rutile TiO2 with 1 La for Ti and 1 Sb for Ti in 16 formula units, lowest arrangement found, stress-free, space group P1, the ideal rutile cell's axes a ≤ b, single domain at 0 K and fixed strain
functional: r2SCAN+rVV10 with PBEsol's Born charges and ε∞
remark: this method missed its lab check; the rutile cell is partly reconstructed; the rutile cell can't hold a distortion that may lower it; seems to include a switch that may be irreversible; the cell is polar, so this may be a frozen ferroelectric's response; undoped rutile TiO2 comes out much too soft
large-signal permittivity along c over ±1 MV/cm: 225
ΔPc at 1 MV/cm (E ∥ c, stiffer sense): 10.29 μC/cm²
stored energy density at 1 MV/cm along c (stiffer field polarity): 4.90 J/cm³
change in c-axis polarization on applying 1 MV/cm along c with the softer polarity: 29.36 μC/cm²
Wst at 1 MV/cm (field along the softer of ±c): 4.96 J/cm³

(001) superlattice composed of the perovskites SrTiO3 and LaScO3, 1 and 1 cation planes in turn, stress-free, space group Pc, pseudocubic axes a ≤ b, single domain at 0 K and fixed strain
functional: PBEsol
remark: the same calculation in r2SCAN+rVV10 missed its lab check; the cell is polar, so this may be a frozen ferroelectric's response; omits the quantum motion that keeps real SrTiO3 non-polar
k value normal to the layers between fields of ±1 MV/cm: 39.5
out-of-plane induced polarization at a field of 1 MV/cm, stiffer sense: 3.41 μC/cm²
U at 1 MV/cm along the stacking direction, stiffer polarity: 1.70 J/cm³
polarization change ΔP from a field of 1 MV/cm perpendicular to the layers, in the softer sense: 3.41 μC/cm²
stored energy density at 1 MV/cm applied perpendicular to the layers, softer field sense: 1.71 J/cm³

anatase polymorph of TiO2 with 1 O-site vacancy and substitution of 2 Ti by Y per 24 formula units, lowest arrangement found, stress-free, space group Pm, the ideal anatase cell's axes a ≤ b, single domain at 0 K and fixed strain
functional: LDA
remark: the same calculation in r2SCAN+rVV10 missed its lab check
dielectric constant along b between fields of ±1 MV/cm: 76.9
induced polarization ΔPb at 1 MV/cm (E ∥ b, polarity with the weaker response): 5.78 μC/cm²
stored energy density at 1 MV/cm along the b axis for the stiffer field polarity: 2.43 J/cm³
induced dipole moment per unit volume at 1 MV/cm along the dielectrically softer sense of b: 7.67 μC/cm²
charged energy density for a b-axis field of 1 MV/cm with the dielectrically softer polarity: 2.47 J/cm³

rock-salt MgO with 2 Al in place of Mg and 2 Li in place of Mg in a 16 f.u. cell, lowest arrangement found, stress-free, space group P4/mmm, pseudocubic axes a ≤ b ≤ c, single domain at 0 K and fixed strain
functional: PBEsol
remark: not checked against measurements; r2SCAN+rVV10 misses the rise in permittivity seen in real (Be,Mg)O films
a-axis relative permittivity between −1 and +1 MV/cm: 17.1
induced polarization P_ind (1 MV/cm, E ∥ a): 1.43 μC/cm²
Wst (1 MV/cm, E ∥ a): 0.71 J/cm³

Y/Ta-substituted SrZrO3 in the perovskite structure (1 Zr-site Y and 1 Zr-site Ta per 8 f.u.), lowest arrangement found, stress-free, space group P-1, pseudocubic axes a ≤ b ≤ c, single domain at 0 K and fixed strain
functional: LDA
remark: not checked against measurements
a-axis relative permittivity between −1 and +1 MV/cm: 41.8
induced polarization P_ind (1 MV/cm, E ∥ a): 3.62 μC/cm²
Wst (1 MV/cm, E ∥ a): 1.82 J/cm³

perovskite (BaTiO3)_8 containing 2 Ba-site Y and 2 Ti-site Al, one quasi-random cell, stress-free, space group Cm, pseudocubic axes a ≤ b ≤ c, single domain at 0 K and fixed strain
functional: r2SCAN+rVV10 with PBEsol's Born charges and ε∞
remark: this method missed its lab check; the cell is polar, so this may be a frozen ferroelectric's response
dielectric constant along b between fields of ±1 MV/cm: 90.5
induced polarization ΔPb at 1 MV/cm (E ∥ b, polarity with the weaker response): 6.88 μC/cm²
stored energy density at 1 MV/cm along the b axis for the stiffer field polarity: 3.25 J/cm³
induced dipole moment per unit volume at 1 MV/cm along the dielectrically softer sense of b: 8.98 μC/cm²
charged energy density for a b-axis field of 1 MV/cm with the dielectrically softer polarity: 4.44 J/cm³

Ca4Hf3O10 in the Ruddlesden-Popper structure, (001) film at 0% biaxial strain, space group P21/c, the ideal Ruddlesden-Popper cell's axes a ≤ b, single domain at 0 K and fixed strain
functional: r2SCAN+rVV10 with PBEsol's Born charges and ε∞
remark: not checked against measurements; the Ruddlesden-Popper cell can't hold tilts that may lower it
large-signal out-of-plane permittivity over ±1 MV/cm: 21.5
P_ind normal to the film (E = 1 MV/cm): 1.82 μC/cm²
volumetric energy storage density (ESD) at 1 MV/cm applied across the film thickness: 0.92 J/cm³

Mg-substituted BaTiO3 perovskite (1 Mg replacing Ti, 1 O vacancy, 8-f.u. cell), lowest arrangement found, stress-free, space group Cm, pseudocubic axes a ≤ b ≤ c, single domain at 0 K and fixed strain
functional: PBEsol
remark: the same calculation in r2SCAN+rVV10 missed its lab check; seems to include a switch that may be irreversible; the cell is polar, so this may be a frozen ferroelectric's response
dielectric constant along b between fields of ±1 MV/cm: 182
induced polarization ΔPb at 1 MV/cm (E ∥ b, polarity with the weaker response): 5.52 μC/cm²
stored energy density at 1 MV/cm along the b axis for the stiffer field polarity: 2.43 J/cm³
induced dipole moment per unit volume at 1 MV/cm along the dielectrically softer sense of b: 26.60 μC/cm²
charged energy density for a b-axis field of 1 MV/cm with the dielectrically softer polarity: 2.47 J/cm³